First-principles data

At the r²SCAN+rVV10 on rescaled PBEsol geometries level, a kink in the [001]-directed step bounding the (110) terrace of cubic tantalum (space group Im-3m) (from the unreconstructed (10 5 -1) vicinal surface, kink spacing 8.2 Å, terrace width 7.0 Å) (remark: this method missed its lab check) shows an E_kink of 301 meV, an estimated mean kink–kink distance for noninteracting thermal kinks at T = 25 °C of 20000 nm, an estimated mean kink–kink distance for noninteracting thermal kinks at T = 200 °C of 270 nm and an estimated mean kink–kink distance for noninteracting thermal kinks at T = 400 °C of 30 nm.